When Na3Ag2 (P4/mmm) is calculated with PET-OMat-S (machine-learned potential), the heat of formation is 0.0 eV/atom.

We ran optB88-vdW on Ga2Li2SSe3 (P3m1) and found that its heat of formation is -0.6 eV/atom.

When MoSi2-type CuHf2 is calculated with PET-OMat-S (machine-learned potential), the heat of formation is -0.2 eV/atom.

We ran DFT (PBEsol) on Al3B5N8 (Pmm2) (remark: doubtful: it includes the strain energy of another functional's geometry) and found that its heat of formation is -0.9 eV/atom.